We ran r²SCAN on Mg at the Σ3 (112) coherent twin (symmetric tilt about [1-10]) in bcc Mo (with 1.37 solute atoms per square nanometre) (remark: this method missed its lab check; the solute's site lies off the boundary plane) and found that its segregation energy from its most stable site in bulk Mo (negative if bound) (most stable site) is -0.02 eV.